Calculated properties

Task: estimate the r2SCAN ΔSCF on r2SCAN+rVV10 geometries result for an N atom (in a molecule with no bond to the surface; bonded to 2 C and Ta; N-C 1.45 to 1.46 Å, N-Ta 1.98 Å) of intact adsorbed Ta(NMe2)5 on β-Si₃N₄ (0001) with surface densities of 6.0 nm⁻² for NH₂ and 6.0 nm⁻² for NH (adsorbed at an areal density of 0.67/nm²) (remark: its lab check passed, but had no case like this).
Answer: BE(N 1s) relative to E_vac of the surface prior to adsorption (single-line experimental calibration) 402.36 eV, binding energy offset of the nitrogen 1s photoemission peak from the substrate's own peak 1.94 eV, initial-state N 1s chemical shift referenced to the substrate signal 1.80 eV and final-state term of ΔE_B(N 1s) relative to the substrate peak 0.14 eV